Computed values

Calculations on ScRhSi in Pnma with DFT (r2SCAN) yield a phonon energy at which the cumulative resistivity at 77 K reaches 50% of its total of 17 meV. With PBEsol + SOC, we obtain for Y2BiSb in R-3m a phonon energy at which the cumulative resistivity at 77 K reaches 50% of its total of 13 meV. Calculations on ThRh in Cmcm with DFT (r2SCAN) yield a phonon energy at which the cumulative resistivity at 77 K reaches 50% of its total of 8.8 meV. Calculations on zirconium tin carbide MAX phase with PBEsol + SOC yield a phonon energy at which the cumulative resistivity at 77 K reaches 50% of its total of 13 meV.